r2SCAN+rVV10 run on substrate-free Hf0.5Zr0.5O2 film 8 cation layers thick, cut parallel to the (110) plane of the monoclinic P21/c crystal, ordering: alternating Hf/Zr planes, added O (as peroxide): 3 per face per cell, cell area: 38 Å² (remark: not checked against measurements) finished: layer-averaged cation Bader charge (cation layer 1, numbered from the side with the higher vacuum level) = 2.62 e, layer-averaged cation Bader charge (cation layer 2, numbered from the side with the higher vacuum level) = 2.64 e, layer-averaged cation Bader charge (cation layer 3, numbered from the side with the higher vacuum level) = 2.66 e, layer-averaged cation Bader charge (cation layer 4, numbered from the side with the higher vacuum level) = 2.66 e, layer-averaged cation Bader charge (cation layer 5, numbered from the side with the higher vacuum level) = 2.66 e, layer-averaged cation Bader charge (cation layer 6, numbered from the side with the higher vacuum level) = 2.66 e